- otherwise Cl-covered Si(001)-2×1, band of the bend of SiH bonded to three Si (2 modes per cell) at the reacting site after the step H2Se(g) → SeH* + H* (at the two atoms of one dimer (bare Si and bare Si)), 2.4 nm² cell: rev-vdW-DF2 (remark: the product may have lower forms) intensity-weighted mean harmonic frequency 585 cm^-1
- ligand redistribution SiH₂I₂(g) + AlCl₃(g) → SiHClI₂(g) + AlHCl₂(g): transition-state theory with Eckart tunneling on PW6B95-D3(BJ)//ωB97X-D3(BJ) (remark: not checked against measurements) common logarithm of the high-pressure limiting rate coefficient in cm³ molecule⁻¹ s⁻¹ at 100 °C -23.0, common logarithm of the high-pressure limiting rate coefficient in cm³ molecule⁻¹ s⁻¹ at 200 °C -21.4, common logarithm of the high-pressure limiting rate coefficient in cm³ molecule⁻¹ s⁻¹ at 300 °C -20.4, common logarithm of the high-pressure limiting rate coefficient in cm³ molecule⁻¹ s⁻¹ at 400 °C -19.7
- the Pd vacancy on Pd/Si-terminated Fe2P-type Pd2Si(10-10), ideal cut, lowest-energy termination: RPBE (remark: not checked against measurements; the crystal distorts easily, so it may depend on the cell) effective formation energy for the stoichiometric composition of the bulk at 300 °C, relative to that bulk 0.29 eV
- wurtzite-type AlN with calcium substituted on 16.7% and tin on 16.7% of the cation sites, zero pressure, one Al₃₂Ca₈Sn₈N₄₈ SQS, single-domain state: r2SCAN+rVV10 (remark: not checked against measurements) 33 component of the piezoelectric stress tensor e 1.39 C/m², 31 component of the piezoelectric stress tensor e -0.65 C/m², 15 component of the piezoelectric stress tensor e -0.38 C/m², e31,f -1.19 C/m²
- isolated Mg atom dissolved in low-density a-SiO₂, charge state +2, E_F at midgap, averaged over the lowest-energy site of each cell: HSE06 on r2SCAN geometries (remark: not checked against measurements; the glass is a bond-switching model) formation energy with μ_Mg set to the energy of an isolated Mg atom -1.76 eV
- individual W ad-atom on W(110) whose topmost layer has one in four atoms replaced by Mg: r2SCAN+rVV10 (remark: this method missed its lab check on metal adatoms; the added element's arrangement is assumed) E_ads (vs. isolated atom, negative = bound) -7.087 eV
- aqueous-phase oxidation of GeH(SiH₃)F-SiH₃ (a cluster representing SiGe) at the Ge-Si bond by the HO₂⁻ ion, extra explicit H2O: 3, etchant: 1 mol/L, reaction type: multistep oxidation: r2SCAN-D4/SMD//B3LYP-D4 (remark: this method missed its lab check) ΔG_RC relative to isolated reactants (T = 25 °C) 13.4 kJ/mol, ΔG of the first intermediate (adduct) vs. separated reactants at 25 °C 14.6 kJ/mol, Gibbs energy of the second intermediate relative to the separated reactants (with the bond whole, 25 °C) -1.5 kJ/mol, Gibbs energy of the third transition state relative to the separated reactants (Ge-O forms, Ge-Si breaks, O-O breaks and H transfer, 25 °C) -5.5 kJ/mol, ΔG_PC relative to isolated reactants (T = 25 °C) -456.3 kJ/mol
- MgO(100) (initially clean) + 17.0 HF(ads) per nm², removal of one surface atom as MgF2(g), simulation cell with a 1.41 nm² cross-section parallel to the surface: RPBE//r2SCAN+rVV10 (remark: not checked against measurements; a rebuilt layer, which a real surface needn't reach; an upper bound) E_removal (easiest site found, any ligands from the surface) 2.75 eV
- a free-standing (111) film of 5 cation layers cut from polar orthorhombic (Pca21) ZrO2, polar axis c, with 3 H2O taken up on each face per 46 Å² cell: one-shot HSE06 on r2SCAN+rVV10 orbitals and geometries (remark: not checked against measurements) total energy of the corresponding bulk phase relative to the bulk m-phase (P21/c) 62.4 meV per cation
- aqueous [Ru(NH3)(OH)(H2O)4]²⁺, octahedral, doublet: ωB97M-V/SMD//B3LYP-D4 with no outer waters ruthenium–ammonia Wiberg bond order 0.49, Ru–hydroxido Wiberg BO 0.80, lowest Ru–O(H2O) WBI 0.27, maximum Ru–OH₂ Wiberg bond index 0.32
- Al(CH₃CH(CH₂)CH₃)F(ads) on RuAl(100) (Al-terminated): optB88-vdW//rev-vdW-DF2 (remark: the same calculation in rev-vdW-DF2 missed its lab check) E_form using solid Al and CH₄, HF and H₂ gases as references -0.12 eV
- monoclinic HfO2 in P21/c, C on O's site next to Si on Hf's site, charge +1, spin 1/2, on the O site with 4 Hf at a mean 2.20 Å, about C1 symmetry, nucleus: Hf with 7 O at 2.02 to 2.30 Å, 3.19 Å from the atom with the most spin: PBEsol on HSE06 geometries (remark: this charge is never the stable one) spin-up minus spin-down electron count in the atom's Voronoi cell 0.009 electrons
- α-cristobalite SiO₂(101) with 4.9 single Si-OH groups per nm², etch step (*O)3Si(OH) + HI(g) → (*O)3SiI + H2O(g) (HI replacing OH), simulation cell with a 1.63 nm² cross-section parallel to the surface: r2SCAN+rVV10 (remark: not checked against measurements) reactant adsorption energy before reaction (negative means binding) -0.30 eV, energy change of reaction, separated reactants to products after desorption 0.47 eV, E_rxn at the best site found, isolated reactants to isolated products 0.40 eV, ΔE_rxn (separated reactants → adsorbed products, before desorption) -0.10 eV, desorption energy of the volatile product 0.57 eV
- interstitial N segregated to the NiAl(110)/WC-structured TaN(0001) interface with Ta termination of the TaN, Γ = 1/1.51 atoms/nm², 13:20 interface supercell, twisted by 16.1°, TaN lattice strained 1.5% and -0.6%: r2SCAN meta-GGA (remark: this method missed its lab check; an idealized interface, with no sites tried inside the TaN; the host has moments that may be an artifact; the conductor would break within itself first) Rice-Wang ΔW_sep per solute, solute retained on the cleaved TaN surface (< 0 embrittling) -1.54 eV, areal change in work of separation caused by the solute (negative if embrittling), solute on the TaN fracture surface -0.16 J/m²
- the gas-phase dissociative ionization e⁻ + BCl3(PH3) → BCl2(PH3) + Cl⁺ + 2 e⁻: CCSD(T)//ωB97X-D3(BJ) (remark: not checked against measurements) thermochemical threshold at 0 K 17.37 eV
- reactant adduct in the vapor-phase ligand-exchange step RhCl(PF₃)₂ + Si₂H₆ → RhH(PF₃)₂ + SiH₃SiH₂Cl, S = 0: ωB97X-D3(BJ) d(Rh–Cl) for the bond broken by the reaction 2.33 Å, Mayer bond order of the Rh–Cl bond broken in the reaction 0.78, d(Si–H) for the bond broken by the reaction 1.60 Å, Mayer bond order of the Si–H bond broken in the reaction 0.60, rhodium–hydrogen distance for the bond that the reaction forms 1.73 Å, Mayer bond order of the Rh–H bond formed in the reaction 0.36
- carbon interstitial (C_i) in the vicinity of the SiO₂–4H-SiC(112̄0) interface, 0.9 Å into the amorphous SiO2 from interface 1, bonded to 1 C + 1 O at charge +2, bonded to 1 O at charge -2, Fermi level at the VBM of 4H-SiC, against graphite: HSE06 hybrid DFT (remark: one site in one model; includes a wider rearrangement of the stack; the defect moves or rebonds away from this site; not converged with the cell's size; its depth differs with its charge; not checked against measurements) formation energy of the -1 charge state 4.98 eV, formation energy of the -2 charge state 7.64 eV
- amorphous InGaO_x (In/Ga = 1/1), O atom (bonded to 2 In and 1 Ga; 3.87 Å from the defect) at interstitial H (charge -1; as a hydroxyl; nearest metals In at 2.6 Å, In at 2.7 Å, Ga at 2.8 Å, In at 2.8 Å and In at 3.0 Å): HSE06 on r2SCAN geometries (remark: such values missed their lab check; a learned potential made the glass; the structure isn't a minimum in HSE06; metals trap two of the electrons, and in HSE06 such forms are almost never as stable as charge +1; includes a lasting rearrangement of the glass) ¹⁷O NMR quadrupolar coupling parameter C_Q 4.96 MHz
- bare α-Al₂O₃ (0001) substrate, Cl atom (bonded to Al of the surface) of the adsorbed product of the step SiMe3Cl → SiMe3* + Cl*, adsorbate coverage of 0.73 per nm²: PBEsol ΔSCF on r2SCAN+rVV10 geometries (remark: its lab check passed, but had no case like this; the product may have lower forms) chlorine 2p3/2 ionisation energy referred to the adsorbate-free surface's vacuum level after calibration against a single measured line 203.11 eV
- aqueous cleavage of the Ga-O bond of Ga(OH)2(H2O)-OZn(OH)(H2O)2 (a cluster model of an oxide of In, Ga, Zn or Sn, such as IGZO or ITO) by OH⁻, hydrolytic pathway, 1 M etchant, 3 added explicit waters: ωB97M-V/C-PCM//B3LYP-D4 (remark: this method missed its lab check; includes the metal's uptake of water; the metal may hold too few waters; forms with a further bridge, which can be much lower, were left out) ΔG_RC relative to isolated reactants (T = 25 °C) -44.8 kJ/mol, Gibbs free energy of activation for Ga–O bond cleavage at 25 °C relative to the separated reactants -5.2 kJ/mol, ΔG_PC relative to isolated reactants (T = 25 °C) -37.7 kJ/mol
- wurtzite GaN in P63mc, Al on Ga's site next to interstitial N, charge 0, spin 1/2, about C1 symmetry, nucleus: Ga with 4 N at 1.91 to 1.95 Å, 2.49 Å from the atom with the most spin: PBEsol on HSE06 geometries (remark: the isotropic part lacks core polarization) ⁶⁹Ga isotropic hyperfine coupling 197 MHz, axial hyperfine coupling constant b of ⁶⁹Ga (with A∥ = a + 2b) 21.0 MHz
- amorphous InGaO_x (In/Ga = 2/1), In atom (bonded to 6 O; 3.59 Å from the defect) at an O vacancy (charge +2; the missing O was bonded to 2 In and 2 Ga; nearest metals Ga at 2.2 Å, In at 2.6 Å, In at 2.7 Å, Ga at 2.7 Å and Ga at 3.4 Å): r2SCAN meta-GGA (remark: such values missed their lab check, which had only other elements; a learned potential made the glass) indium-115 quadrupolar coupling C_Q -160 MHz, electric-field-gradient (EFG) asymmetry η 0.62
- zincblende InP, point defect Va_In, M_tot = 1 μ_B at q = -2, M_tot = 0 μ_B at q = -3: HSE06 hybrid DFT trap level E_t − E_v (2−/3−) 0.94 eV, trap depth E_c − E_t (2−/3−) 0.41 eV
- the reaction Ru(CH2CHCHCH2)* + O* → Ru(CH2CHCHCH)* + OH* on Ru(0001): rev-vdW-DF2 (remark: this method puts whole depositions too far uphill) reaction energy E_rxn, non-interacting separate adsorbates 0.45 eV